Calculated properties

Task: estimate the RPBE + a wind-force scattering model result for the exchange of a solute W atom with a neighboring Ru vacancy in Ru (P6$_3$/mmc) (jump distance 2.64 Å, fractional displacement (0.33, 0.67, 0.5)) (remark: the same calculation in r2SCAN missed its lab check; its sign is often wrong in transition metals).
Answer: electron-wind parameter K = ρZ_wind for I ∥ jump vector, counted negative when the wind drives the atom along the electron flow 147 micro-ohm cm

Task: estimate the r²SCAN result for Te solute atom at the [001] symmetric tilt Σ5 (310) grain boundary in face-centred cubic Cu (A = 0.81 nm² per solute) (remark: only its sign was checked against measurements).
Answer: ΔW$_{sep}$ per solute atom (Rice-Wang), as-cleaved solute site, negative for embrittlement -1.74 eV and change in the Griffith work of interfacial separation due to the solute (solute left at the site where cleavage finds it) -0.34 J m⁻²

Q: What does transition-state theory on optB88-vdW//r2SCAN+rVV10 give for tricarbonyl(trimethylenemethane)ruthenium adsorbed on a full inhibitor layer of CF3COOH (bound by CF3COOH + OH* → C2O2F3* + H2O; 3.4 per nm²), less one molecule per cell, on amorphous SiO$_2$ film surface with an areal OH density of 4.1/nm² (1.45 nm² supercell) (remark: not checked against measurements; one patch of a glass that a learned potential made; the slab has a lower form; with estimated vibrations)?
A: The Arrhenius activation energy E$_a$,des for desorption of the intact molecule, T = 250 °C is 0.69 eV, the lg(k$_{des}$/s⁻¹), molecular desorption, T = 150 °C is 9.3, the lg(k$_{des}$/s⁻¹), molecular desorption, T = 250 °C is 10.9 and the lg(k$_{des}$/s⁻¹), molecular desorption, T = 350 °C is 12.0.

Q: What does r²SCAN give for an O substitutional in cubic diamond (C) (net charge: +1, unpaired electrons: 1)?
A: The off-centre shift of oxygen relative to the lattice site is 0.25 Å.

Task: estimate the binary-encounter-Bethe (BEB) theory on Hartree-Fock orbitals with an ωB97M-V threshold result for gaseous HfEtCl3 (name: trichloro(ethyl)hafnium) (remark: not checked against measurements; Hartree-Fock's electronic state may differ from DFT's).
Answer: total cross section for ionization by electron impact at 70 eV 17.9 Å², total cross section for ionization by electron impact at 100 eV 17.4 Å², total cross section for ionization by electron impact at 200 eV 13.6 Å², total cross section for ionization by electron impact at 500 eV 7.92 Å² and total cross section for ionization by electron impact at 1000 eV 4.78 Å²

Q: What does r2SCAN-D4//ωB97X-D3(BJ) give for the process e⁻ + Ga(NCO)$_2$ → Ga(NCO) + NCO⁻ (dissociative attachment, gas phase) (remark: not checked against measurements)?
A: The thermochemical threshold at 0 K is -1.18 eV.

Task: estimate the RPBE//rev-vdW-DF2 result for the loss of one H atom from adsorbed CH$_3$CH(CH$_3$)OH to the Rh(111) surface, leaving CH$_3$CH(CH$_2$)OH* and H*, at a PF$_3$ precoverage of 3.0 per nm² (surface cell area 1.01 nm²).
Answer: E$_a$ from the adsorbed reactant 1.16 eV and transition-state destabilisation relative to the clean surface, both energies referenced to the gas (positive = less stable) 0.27 eV

Q: What does B3LYP-D4/C-PCM give for the first transition state in the aqueous cleavage of the Sn-N bond of Sn(OH)3-NHSn(OH)3 (a cluster model of the oxidised surface of a nitride of Sn) by HF (3 further explicit waters, etchant at 1 mol/L, a path on which the metal first binds the new group; at this point: Sn-F forms, Sn-O breaks and H transfer)?
A: The r(Sn–N_leaving) is 2.114 Å, the magnitude of the imaginary wavenumber is 94 cm^-1, the d(Sn–F) of the forming bond is 2.626 Å and the attack angle relative to the bond to the leaving group is 73 degrees.